First-principles data

compound & symmetry & system & theory & remark & result \\
\hline
w-aluminium nitride & - & vacancy–B defect pair (V$_\text{N}$–B$_\text{Al}$), net spin moment: 1 μB for charge -2, 0 μB for charge -3, metastable defect configuration for charge -2 & r2SCAN & it has rearranged away from the named sites; one charge is never the lowest (negative U); the same atoms are lower as another defect; this method missed its lab check & transition level ε(2-/3-) measured from the VBM 4.47 eV; transition level ε(2-/3-) measured down from the CBM 0.44 eV \\
Si dangling bond with two Si and one O back bonds near the Si(001)/HfSiO$_4$ interface & - & 0.7 Å into the Si from interface 1, the upper (001) face of Si against HfSiO4, total charge 0, reaction: among the atoms of Si• + HCl, a step that breaks O-Hf and O-H and forms Si-H and Si-Cl & r2SCAN+rVV10 & one path at one site in one model; a more direct path may be much lower; the start was held apart, and is no minimum; not checked against measurements & barrier for the forward reaction 0.41 eV \\
a-Ga-Zn-O (cation ratio Ga:Zn = 1:5) & - & O atom (neighbours Ga at 1.84 Å (which has 4 O), Zn at 1.99 Å (5 O), Zn at 1.99 Å (4 O), Zn at 2.11 Å (5 O)), quenched, defect-free, sample ID 3, 1 eV broadening applied, energy calibrant: measured ZnO peak & r2SCAN with a full core hole & such values missed their lab check; a learned potential made the glass & E$_{onset}$ (O K-edge, σ = 0.25 Mb) 532.48 eV; E$_{centroid}$ (O K-edge XAS, 528–548 eV) 538.78 eV; photon energy of the 1st of 2 absorption maxima at the oxygen K edge 534.8 eV; position of the 2nd of 2 oxygen K-edge absorption peaks 540.7 eV \\
a-HfO$_2$ between two TiN(001) contacts & - & Hf atom (bonded to 2 N at 2.01 to 2.15 Å and 4 O at 2.08 to 2.25 Å; bonded to the added N; 2.2 Å into the amorphous HfO2 from the electrode's outer plane) at N on O's site (2.4 Å into the amorphous HfO2 from the electrode's outer plane) in a stack & r2SCAN & one small model of the interface; the stack has a lower, rebuilt form; includes a wider rearrangement of the stack & Bader atomic charge Q$_B$(Hf) in the electronic ground state 2.48 e; electron gain on the core-hole atom in bands within about 1 eV of the Fermi level 0.41 \\
a-InGaZnO (In:Ga:Zn = 1:2:1) & - & no defects & r2SCAN with semicore states & such values missed their lab check; a learned potential made the glass & ¹⁷O C_Q magnitude averaged over sites and over 8 quenched models 4.13 MHz; average absolute oxygen-17 quadrupole coupling constant C_Q (smallest of 8 quenched samples) 3.94 MHz; ¹⁷O ⟨abs(C_Q)⟩ (max over 8 quenched cells) 4.36 MHz; 1σ dispersion of the mean absolute C_Q(¹⁷O) over 8 quenched samples 0.16 MHz; mean magnitude of the ⁶⁷Zn nuclear quadrupole coupling constant C_Q, averaged over 8 quenched samples 23.4 MHz; mean size of the quadrupole coupling C_Q of ⁶⁷Zn, lowest of 8 quenched samples 18.4 MHz \\
rupture of the Si–N linkage upon OH⁻ attack on Si(OH)$_3$–NHSiH$_3$ (a molecular model of silicon nitride) in aqueous media & - & A-type (associative) path, +1 explicit H2O, 1 M etchant & ωB97M-V/C-PCM//B3LYP-D4 & this method missed its lab check; with so few waters the separated reactants lie too high, so the etchant seems too reactive & ΔG$_{RC}$ relative to isolated reactants (T = 25 °C) -36.3 kJ/mol; Gibbs free energy of the first transition state (Si-O bond formation and H transfer) relative to the separated reactants at 25 °C 9.4 kJ/mol; Gibbs free energy of the first intermediate (adduct) relative to the separated reactants at 25 °C -27.6 kJ/mol; relative free energy of the second transition structure (H transfer) at 25 °C, with the sum of the isolated reactants set to zero 15.6 kJ/mol; Gibbs free energy of the second intermediate (adduct) relative to the separated reactants at 25 °C 16.7 kJ/mol; ΔG$_{PC}$ relative to isolated reactants (T = 25 °C) -59.9 kJ/mol \\
a-In$_2$O$_3$ & - & O atom (bonded to 4 In; to 3 In without the defect; 3.33 Å from the defect) at an O vacancy (charge +2; the missing O was bonded to 3 In; nearest metals In at 2.2 Å, In at 2.3 Å, In at 2.4 Å, In at 3.1 Å and In at 3.2 Å) & HSE06 on r2SCAN geometries & such values missed their lab check; a learned potential made the glass & electric quadrupole coupling constant C_Q of the O-17 nucleus 2.54 MHz \\
a-Al$_2$O$_3$ terminated by OH at an areal density of 7.2 nm⁻² & - & band of the O-H stretch of OH bonded to Al and Hf (one mode per cell) at the reacting site after the step O-H* + HfCl4 → O-HfCl3* + HCl, 1.1 nm² surface cell & PBEsol & not checked against measurements; one small patch, and a learned potential made the glass; other bonds also changed, which the equation doesn't show; the product may have lower forms; rough, from few k-points & infrared band strength per cell, summed over the two in-plane axes 77 km/mol \\
SiO$_2$ (amorphous, 4.1 surface OH per nm²) & - & F atom (in a molecule with no bond to the surface; bonded to C; F-C 1.31 Å; one of 4 alike) of intact adsorbed hexafluorobutadiene, at a coverage of 0.69/nm² & PBEsol ΔSCF on r2SCAN+rVV10 geometries & not checked against measurements; one small patch, and a learned potential made the glass; the surface is metastable, as it has a lower form & F 1s core-electron binding-energy shift relative to molecular C$_4$F$_6$ in the gas phase, F bound to C at 1.31 Å -0.87 eV \\
bare InP(110) surface & - & surface In atom (bonded to 3 P, and to N of the adsorbate; 0.1 Å below the adsorbate-free surface's top heavy atom) beside the adsorbed product of the step NH3 → NH2* + H* (NH3 dissociates at a bond to H), at a coverage of 0.68/nm² & r2SCAN on r2SCAN+rVV10 geometries & the product may have lower forms & Bader effective charge of indium in the ground state 1.13 e; Bader atomic charge q(In) in the core-hole final state, hole charge counted 1.34 e \\
reaction Sc(Me-amd)3(g) + SiHCl3(g) → ScSi(s) + 4 C2H2(g) + 4 HCN(g) + 13/2 H2(g) + N2(g) + 3 HCl(g) & - & Me-amd: N,N'-dimethylacetamidinate & r2SCAN+rVV10//rev-vdW-DF2 & this method missed its lab check, putting depositions too far uphill & ΔE$_{elec}$ of reaction 24.96 eV; Gibbs free energy of reaction at 200 °C and 1 bar partial pressure of each gas 11.54 eV; Gibbs free energy of reaction at 300 °C and 1 bar partial pressure of each gas 9.22 eV; Gibbs free energy of reaction at 400 °C and 1 bar partial pressure of each gas 6.90 eV \\
In_2 on clean Ge(100)-p(2×2) with buckled dimers & - & lowest total energy among the structures sampled, no cluster-surface reaction & r2SCAN+rVV10 & this method missed its lab check; may include a change of the surface itself & E$_b$/n relative to isolated adatoms (positive = attractive) 0.33 eV; reaction energy for cluster(N) → cluster(N−1) + isolated adatom, all adsorbed 0.67 eV; cohesive energy per atom of the adsorbed cluster, including its bonding to the surface, vs. free atoms (positive = bound) 2.86 eV \\
the gas-phase dissociation Hf(NHMe)(NMe2)3 → Hf(NMe2)3 + NHMe & - & - & r2SCAN-D4//ωB97X-D3(BJ) & not checked against measurements & energy required to break the bond at T = 0 K 4.06 eV \\
HfSiO4 & I41/amd & B on Si's site next to La on Hf's site, in its lowest form at each charge & r2SCAN & the pair may not be bound; not checked against measurements & transition level ε(-/2-) measured from the VBM 1.11 eV; dε(-1/-2)/dP, referenced to the VBM 8 meV/GPa; pressure coefficient of the (-1/-2) transition level relative to the conduction band, as depth below the CBM 17 meV/GPa \\
gaseous As(SH)3 & - & name: tris(sulfanyl)arsine & binary-encounter-Bethe (BEB) theory on G0W0 levels//ωB97X-D3(BJ) & not checked against measurements & total electron-impact ionization cross section Q$_{ion}$(10 eV) 0.203 Å²; total electron-impact ionization cross section Q$_{ion}$(12 eV) 1.56 Å²; total electron-impact ionization cross section Q$_{ion}$(15 eV) 4.28 Å²; total electron-impact ionization cross section Q$_{ion}$(20 eV) 8.58 Å²; total electron-impact ionization cross section Q$_{ion}$(30 eV) 13.8 Å²; total electron-impact ionization cross section Q$_{ion}$(50 eV) 17.0 Å² \\
amorphous ZrO$_2$ with one added Y atom & - & defect charge +3, energetically preferred site of each cell, arithmetic mean over cells & r2SCAN & this method missed its lab check; a learned potential made the glass & d$_{min}$(Y–X), X = any neighbouring atom 2.20 Å \\
HfZrO4 & Pc & N on O's site next to Ta on Hf's site, an ordered alloy, in its lowest form at each charge & HSE06 & the supercell may bias an open shell's anisotropy; not checked against measurements & change in charged-state formation energy at E$_F$ = VBM, q = -1, hydrostatic ΔV/V = -1.5% 24 meV; change in charged-state formation energy at E$_F$ = VBM, q = -1, hydrostatic ΔV/V = +1.5% -21 meV; ΔE$_{form}$ (-2% biaxial strain, (001) plane, q = -1, E$_F$ at VBM) -18 meV; ΔE$_{form}$ (+2% biaxial strain, (001) plane, q = -1, E$_F$ at VBM) -33 meV; strain-induced shift in formation energy for charge state q = -1 with E$_F$ at the valence band maximum, uniaxial stress along [100], ε = -1% -36 meV; strain-induced shift in formation energy for charge state q = -1 with E$_F$ at the valence band maximum, uniaxial stress along [100], ε = +1% 31 meV \\
a-In-Ga-O (cation ratio In:Ga = 1:2) & - & O atom (bonded to 2 In and 1 Ga; 3.13 Å from the defect) at an O vacancy (charge 0; the missing O was bonded to 3 In and 1 Ga; nearest metals Ga at 1.8 Å, In at 2.0 Å, In at 2.0 Å, In at 2.8 Å and In at 3.6 Å) & LAK on r2SCAN geometries & such values missed their lab check; a learned potential made the glass & electric quadrupole coupling constant C_Q of the O-17 nucleus 5.19 MHz \\
N on O's site near the interface of amorphous HfO2 on amorphous InGa3Zn2O8 & - & 0.1 Å into the amorphous InGa3Zn2O8 from interface 1, at a site bonded to 2 Hf + 1 In & TASK & one site in one model; a metastable level in HSE06; includes a wider rearrangement of the stack; not converged with the cell's size; the same calculation in HSE06 missed its lab check & Fermi level above the amorphous InGa$_3$Zn$_2$O$_8$ VBM at which charge states 0 and -1 have equal formation energy 1.41 eV \\
polar orthorhombic (Pca21) Hf0.75Zr0.25O2 with Ga on 12.5% of the cation sites and compensating vacancies on 3.12% of the O sites & - & stress-free, one quasi-random Hf21Zr7Ga4O62 cell, single domain, axis 1 the long one and 3 along the polarization as counted from fluorite & PBEsol & not checked against measurements & piezoelectric constant e$_{33}$ -1.31 C/m2; piezoelectric constant e$_{31}$ -1.45 C/m2; piezoelectric constant e$_{32}$ -1.43 C/m2; piezoelectric constant e$_{15}$ -0.13 C/m2; piezoelectric constant e$_{24}$ 0.61 C/m2 \\
1T-HfS2 & P-3m1 & interstitial Fe & r2SCAN+rVV10 & a lower state may be missing & unpaired electron count at charge +3 5; unpaired electron count at charge +2 4; unpaired electron count at charge +1 3; unpaired electron count at charge 0 2; μ_Fe in the PAW sphere at defect charge state q = +3 3.77 Bohr magnetons; μ_Fe in the PAW sphere at defect charge state q = +2 3.50 Bohr magnetons \\
elementary step Si$_2$H$_6$* ⟶ SiH$_3$SiH$_2$* + H* on an Ir(211) surface precovered with hexafluoroacetylacetonate at 1.6 nm⁻² & - & 1.82 nm² cell, hfac: hexafluoroacetylacetonate & rev-vdW-DF2 & not checked against measurements; it may split as it lands; a bond is so stretched that an adsorbate may be little more than its pieces & reaction energy at infinite separation of the adsorbed species -2.63 eV \\
SiO$_2$ on fully relaxed (001) Si$_{0.25}$Ge$_{0.75}$ & - & O atom (bonded to 2 Si at 1.64 to 1.65 Å with an angle of 157°; 3.5 Å from the defect's centre; 1.8 Å into the amorphous SiO2 from the interface) at a Ge dangling bond (backed by two Ge and one Si) (charge 0; spin moment 1 μB; 0.5 Å into the Si0.25Ge0.75 from the interface) in a stack & r2SCAN ΔSCF on HSE06 geometries & atoms' shifts narrowly missed their lab check; one small model of the interface; the alloy is an ordered stand-in; the mean of any spin-split line & ΔE$_B$(O 1s) referenced to the average line position inside the a-SiO$_2$ layer without the defect -0.52 eV \\
reaction Al(CH3)2Cl* → Al(CH3)2* + Cl* on Al-terminated θ-CuAl2(001) precovered with 3.8 (Cp) per nm² & - & supercell area of 1.83 nm² & r2SCAN+rVV10//rev-vdW-DF2 & the same calculation in rev-vdW-DF2 missed its lab check on clean surfaces' barriers; the barrier may be far too high, as the path may not begin at the reactant's lowest pose; the surface itself rearranges; the layer rearranges into a higher form than its reference, and a lower one may exist; the search may have missed a lower arrangement of the layer; only an estimate, as no saddle converged; it binds differently on the clean surface; the clean surface's cell may differ in width & coverage-induced shift of the transition-state energy from its clean-surface value, both relative to the gas phase 1.34 eV \\